Simulation summary

wurtzite aluminum nitride (P63mc), beryllium–carbon complex (Be_Al–C_N), charge -1, spin 1/2, about C3v symmetry, nucleus: Be with 3 N at 1.77 Å, part of the defect, 2.2 Å from the atom with the most spin | PBEsol on HSE06 geometries | isotropic ⁹Be hyperfine coupling a: -1.75 MHz | axial ⁹Be hyperfine coupling b (A∥ = a + 2b): -2.03 MHz | quadrupole coupling eQVzz/h of ⁹Be: 1.24 MHz | net spin on the atom (in its Voronoi cell): 0.088 electrons
substitution of Si by B at the coincidence interface formed by the Si-terminated (111) surface of NiSi2 and the Ta-terminated (0001) surface of WC-type TaN, one solute atom per 0.88 nm², matched at 7:12 surface cells, rotated by 10.9°, TaN strained by -1% and -1% | GGA-PBEsol (remark: the same calculation in r2SCAN missed its lab check; an idealized interface, with no sites tried inside the TaN; the conductor would break within itself first) | Rice-Wang change in the work of separation per solute atom (negative if embrittling) (solute on the TaN fracture surface): 0.69 eV
bare GaAs(110), recoil ejection of As from the surface, kick 50° from the outward normal at a random open azimuth to the As atom, which has 3 As-Ga bonds to the surface and is outermost, 1.35 nm² cell at 0 K | r2SCAN molecular dynamics (remark: not checked against measurements; it probably has to squeeze past another atom; a weaker kick sends it skimming sideways, and might free it in the end) | threshold recoil energy: 9.80 eV | ratio of the threshold recoil energy to the frozen-atom removal energy: 1.70
hafnon (hafnium silicate), manganese atom occupying a hafnium lattice site, charge -1, spin 2, about C2v symmetry, nucleus: O with 1 Si at 1.60 Å and 1 Hf at 2.01 Å, 2.58 Å from the atom with the most spin, mean of 2 alike | HSE | net p spin on the atom (in its PAW sphere): 0.016 electrons
oxygen vacancy (V_O) in the vicinity of the HfO2/Ge(001) interface, 0.2 Å into the amorphous HfO2 from interface 2, the lower (001) face of Ge against HfO2, at a site bonded to 2 Ge + 1 Hf | r²SCAN (remark: one site in one model; includes a wider rearrangement of the stack; the carrier is trapped on other atoms nearby; a lower structure may be missing; the same calculation in HSE06 missed its lab check) | effective correlation energy U (charge +1): -0.60 eV
monoclinic zirconia, tungsten atom occupying a zirconium lattice site, charge -1, spin 3/2, about C1 symmetry, nucleus: O with 2 Zr at 2.04 to 2.13 Å and 1 W at 2.12 Å, 2.12 Å from the atom with the most spin | r2SCAN on HSE06 geometries (remark: in a test radical the isotropic part was over 25% off the all-electron value) | isotropic ¹⁷O hyperfine coupling a: -0.94 MHz | axial ¹⁷O hyperfine coupling b (A∥ = a + 2b): 1.00 MHz
a single Co adatom on Fe(100) | RPBE (remark: the same calculation in r2SCAN+rVV10 missed its lab check on barriers) | hopping diffusion barrier in the easiest direction: 1.080 eV | barrier for exchange with a surface atom: 1.002 eV
hexagonal lanthanum oxide (P-3m1), hafnium–nitrogen complex (Hf_La–N_O), charge -2, at a 4-fold site of O, C1 but nearly Cs symmetry, local vibrational mode: the highest of 2, mainly a stretch of Hf-N | r²SCAN | share of the mode's kinetic energy (on the defect's N): 0.71 | share of the mode's kinetic energy (on a nearby O, the highest in share of 3 such): 0.08 | share of the mode's kinetic energy (on an O 2.84 Å from the defect's N): 0.07 | share of the mode's kinetic energy (on a nearby O, the 2nd highest in share of 3 such): 0.07 | share of the mode's kinetic energy (on a nearby O, the 3rd highest in share of 3 such): 0.04 | angle of the motion from the c axis (for the defect's N): 85 degrees
(V_O + 2H) defect near the interface of orthorhombic Hf0.5Zr0.5O2(100) on an amorphous SiO2 layer, 3.0 Å into the orthorhombic Hf0.5Zr0.5O2 from interface 1 | TASK (remark: one site in one model; a metastable level in HSE06; the same calculation in HSE06 missed its lab check) | transition level above valence band of orthorhombic Hf0.5Zr0.5O2 (+2/+1): 4.51 eV | transition level above valence band of orthorhombic Hf0.5Zr0.5O2 (+1/0): 1.47 eV
tetragonal (P4mm) BaTiO3(001) sandwiched between short-circuited V(001) electrodes, 17 cation planes thick, ending in BaO, bcc V strained to fit the film, started as one domain, polarity named as it started | r2SCAN+rVV10 (remark: not checked against measurements; the electrode is strained by up to 5.9%; the film split into two opposed domains, so its polarization and field are only means) | out-of-plane strain in the film's middle (relative to the bulk at the same in-plane lattice): -0.9 %
PtAl2 (Fm-3m), free-standing 0.76 nm diameter [110] nanowire, 11 atoms per repeat, as Al7Pt4 | r²SCAN (remark: magnetic here, unlike the bulk, perhaps spuriously; another spin state competes) | largest atomic magnetic moment: 0.03 μB | lowest atomic magnetic moment (negative if opposed to the largest): 0.01 μB | net sum of the atomic magnetic moments (per 11-atom cell): 0.19 μB
pseudomorphic Al0.25Ga0.75N on GaN(0001), Ga atom (bonded to 3 N at 1.96 to 2.01 Å; 1.9 Å from the defect's centre; 1.6 Å into the Al0.25Ga0.75N from the interface at the Ga face (0001) of GaN) at an N vacancy (charge 0; spin moment 1 μB; 1.0 Å into the Al0.25Ga0.75N from the interface at the Ga face (0001) of GaN) in a stack | PBEsol ΔSCF on HSE06 geometries (remark: atoms' shifts narrowly missed their lab check; one small model of the interface; the alloy is an ordered stand-in; the mean of any spin-split line) | core-level Ga 2p binding-energy shift (relative to the same atom without the defect): -0.22 eV